Simulation summary

Crystal; Symmetry; System; Theory; Remark; Result
BN (boron nitride); F-43m, no. 216; N monovacancy, net spin 1 μB at charge 0 and 0 μB at charge -1; HISS; "a lower electronic state was found; such barriers missed their lab check, and real ones can be far lower"; "classical e⁻ capture barrier (CCD curve crossing, q_initial = 0) 0.00 eV; nonradiative electron capture barrier in the Marcus approximation, charge state 0 before capture 0.01 eV; Marcus-theory energy barrier to hole capture, initial charge -1 1.85 eV"
a-HfO2 (6.7 OH/nm²); -; "band of the bend of OH bonded to two Hf (the 2nd highest in wavenumber of 5 such; one mode per cell) at the reacting site before the step O-H* + MoO2Cl2 → O-MoO2Cl* + HCl, 1.2 nm² cell"; PBEsol; "not checked against measurements; one small patch, and a learned potential made the glass"; infrared intensity per cell for polarization perpendicular to the surface 21 km/mol
initially bare Au(100), after adsorbing 5.9 S per nm²; -; removal of one surface atom as Au(g), 1.34 nm² cell; rev-vdW-DF2//r2SCAN+rVV10; "not checked against measurements; a rebuilt layer, which a real surface needn't reach; an upper bound"; energy of removal at the most favourable site found, using surface ligands where any are needed 3.77 eV
Hf0.5Zr0.5O2:Tm (12.5 cat%) in the monoclinic P21/c phase with compensating V_O on 3.12% of sites; -; stress-free, one quasi-random Hf14Zr14Tm4O62 cell; r²SCAN; not checked against measurements; total energy relative to the ferroelectric orthorhombic phase (Pca21) -31.3 meV per formula unit
substrate-free Hf0.5Zr0.5O2 film with a thickness of 6 cation layers, cut parallel to the (010) plane of the polar Pca21 crystal; -; polar axis c, Hf and Zr in alternate planes, with 1 × (O replaced by NH) on each face per 27 Å² cell; r2SCAN on r2SCAN+rVV10 geometries; "not checked against measurements; the bare film is only metastable"; reaction energy ΔE per replacement of O with NH on the pristine film, consuming NH3 and releasing H2O (negative if favourable) 1.169 eV
beta-gallium oxide; C2/m, no. 12; Be on the Ga site neighboring Be on the Ga site, charge -1, spin 1/2, on the Ga site with 4 O at a mean 1.84 Å and the Ga site with 4 O at a mean 1.84 Å, about Cs symmetry, nucleus: Be with 4 O at 1.64 to 1.81 Å, part of the defect, 1.81 Å from the atom with the most spin, mean of 2 alike; HSE06; -; "isotropic part of the beryllium-9 hyperfine coupling tensor 3.14 MHz; dipolar hyperfine coupling constant T of ⁹Be (A∥ = a_iso + 2T) -1.22 MHz; e²qQ/h (⁹Be) 0.81 MHz; EFG asymmetry (V_xx − V_yy)/V_zz 0.50; N↑ − N↓ in the atom's Voronoi cell -0.008 electrons; PAW-sphere s spin population of the atom -0.002 electrons"
AlH2(N(CH3)3)(ads) → AlH(N(CH3)3)(ads) + H(ads) on Pt(111); -; -; harmonic transition-state theory on RPBE//rev-vdW-DF2; "a pose with a barely broken bond is lower; the path may rise further; only an estimate, as no saddle converged"; "log10 of the forward rate constant in s⁻¹ at 200 °C 9.7; log10 of the forward rate constant in s⁻¹ at 300 °C 10.2; log10 of the forward rate constant in s⁻¹ at 400 °C 10.6; base-10 logarithm of the per-site reverse rate constant in s⁻¹ at 300 °C and unit coverages -16.5"
clean W(110); -; Si atom (bonded to 2 H and 2 I, and to 4 W of the surface) of intact adsorbed SiH2I2, coverage 0.88 per nm²; PBEsol ΔSCF on r2SCAN+rVV10 geometries; "not checked against measurements; at best metastable, as a reacted form is lower"; work-function-corrected Si 2p3/2 BE shift (adsorbate-free surface Φ added) relative to Si coordinated by 2 H and 2 I in gas-phase SiH2I2 -2.69 eV
Mo3Si (trimolybdenum silicide); Pm-3n, no. 223; Ir on the Mo site, rich limits set by the pure elements or spontaneous vacancies, ignoring other compounds; PBEsol on r2SCAN geometries; not checked against measurements; "dissolution energy of Ir from bulk Ir (Mo-rich) 0.91 eV; dissolution energy of Ir from bulk Ir (Si-rich) 0.42 eV"
diamond-cubic germanium; -; interstitial H neighboring a lattice vacancy, in its lowest form at each charge; r²SCAN; -; "relaxation volume in charge state 0 -9.3 Å³; min. slope of formation energy vs. (001) biaxial tensile strain across orientational variants of the defect, charge 0 26 meV/%; maximum dE_f/dε over defect orientations for biaxial tensile strain in the (001) plane, charge state 0 109 meV/%; strain derivative of the defect formation energy for uniaxial stress along [110] (tensile strain positive), charge state 0, minimum over defect orientations -12 meV/%; rate of change of the formation energy with uniaxial-stress tensile strain along [110], q = 0, highest value over orientations 120 meV/%"
α-cristobalite SiO2(101) with 4.9 single silanols per nm², after adding 2.5 HF per nm²; -; one impact of a neutral 50 eV Ar atom, incident along the normal, on a line that passes 1.30 Å from O 1.1 Å below the top and 0.26 Å from Si 2.1 Å below the top, slab at 0 K; PBEsol on r2SCAN geometries; "not checked against measurements; a longer run might end differently; one trajectory, not a mean"; permanent energy change of the relaxed substrate and any sputtered or scattered species at rest, referenced to the unbombarded substrate and free projectile 4.31 eV
reaction Si2H6* → 2 SiH3* on Ni/Si-terminated NiSi(111) precovered with 1.9 dmap per nm²; -; 1.54 nm² cell, dmap: 1-dimethylamino-2-propoxide; RPBE//rev-vdW-DF2; "an adsorbed state may be short-lived; the layer has a lower arrangement that the search missed; the reactant is unbound in this method, so this means little"; forward barrier E_a,fwd, referenced to the adsorbed reactant 0.62 eV
Pd at the (11-21)[1-100] symmetric tilt grain boundary of hcp Ru; -; substituting for Ru on the boundary plane, one solute atom per 0.84 nm²; r²SCAN; this method missed its lab check; segregation energy ΔE_seg from a bulk Ru substitutional site (negative if bound) -0.25 eV
NH3-assisted Si(NHSiH3)(NH2)2-NHSiH3 + H2O reaction (aqueous Si–N cleavage, silicon nitride cluster model); -; 3 further explicit waters, etchant at 1 mol/L, associative path; LC-ωPBE-D3(BJ)/SMD//B3LYP-D4; "this method missed its lab check; ωB97M-V's Si-N barriers are far below those from measured etch rates"; "free energy of activation ΔG_act (25 °C, max. rise from reactants or any prior minimum) 63.8 kJ mol⁻¹; log₁₀(k_TST/s⁻¹) per bond (25 °C, [etchant] = 1 M) 1.6"
rearranged form of amorphous InGaZnO4 with OH; -; recoil ejection of In from the surface, kick along the outward normal to the In atom, which has 6 In-O bonds to the surface and lies 2.19 Å below the highest atom, 1.16 nm² cell at 0 K, one trajectory after a recoil of 10.3 eV, the departing fragment being the kicked atoms with any ligands that hung on them, less any that have broken away; r2SCAN molecular dynamics; "may be off, as the trajectory didn't conserve energy well; a learned potential made the glass"; "backward pull on the departing fragment at 13.3 fs 3.90 eV/Å; backward pull on the departing fragment at 26.8 fs 3.82 eV/Å; backward pull on the departing fragment at 41.8 fs 3.58 eV/Å; backward pull on the departing fragment at 59.8 fs 3.61 eV/Å; backward pull on the departing fragment at 83.8 fs 2.01 eV/Å; backward pull on the departing fragment at 116.8 fs 2.72 eV/Å"
amorphous phase of In-Ga-Zn-O with 1:1:2 cation stoichiometry; -; "O atom (bonded to 1 In and 3 Zn; 3.49 Å from the defect) at interstitial H (charge +1; as a hydroxyl; nearest metals Zn at 2.3 Å, Zn at 2.4 Å, Ga at 2.8 Å, Zn at 3.1 Å and Ga at 3.2 Å)"; r²SCAN; "not checked against measurements; a learned potential made the glass; without the cell's charged background, about 0.2 eV higher per unit of positive charge; with the core hole its sign may differ"; "initial-state O 1s core-level binding energy shift relative to the O average in the defect-free film 0.13 eV; change in the atom's initial-state O 1s binding energy on introducing the defect 0.14 eV"